1. Zn2Pt2Ba (I4/mmm): DFT-PBEsol (remark: without LO-TO splitting) highest Γ-point phonon frequency 173 cm-1
2. Zr6C2O (Pnnm): DFT-PBEsol (remark: without LO-TO splitting) highest Γ-point phonon frequency 563 cm-1
3. ZrLa2CaO6 (P21/c): DFT-PBEsol (remark: without LO-TO splitting) highest Γ-point phonon frequency 651 cm-1
4. CuNiSrSi (R3m): DFT-PBEsol (remark: without LO-TO splitting) highest Γ-point phonon frequency 358 cm-1
5. Mn2TiSe4 (Cm): DFT-PBEsol (remark: without LO-TO splitting) highest Γ-point phonon frequency 323 cm-1
6. Ti2RhSi2 (P4/mbm): DFT-PBEsol (remark: without LO-TO splitting) highest Γ-point phonon frequency 466 cm-1
7. HgN2 (C2/m): DFT-PBEsol (remark: without LO-TO splitting) highest Γ-point phonon frequency 2343 cm-1
8. CuAgW (I4mm): SevenNet-l3i5 (machine-learned potential) (remark: without LO-TO splitting) highest Γ-point phonon frequency 239 cm-1
9. AuCoBaP (P4/nmm): DFT-PBEsol (remark: without LO-TO splitting) highest Γ-point phonon frequency 367 cm-1
10. Ru2MoSi (P4/mmm): DFT-PBEsol (remark: without LO-TO splitting) highest Γ-point phonon frequency 356 cm-1
11. PbCa4Te5 (I4/mmm): PET-MAD-S 1.6 (machine-learned potential) (remark: without LO-TO splitting) highest Γ-point phonon frequency 190 cm-1
12. RuFeP4 (P2/m): DFT-PBEsol (remark: without LO-TO splitting) highest Γ-point phonon frequency 500 cm-1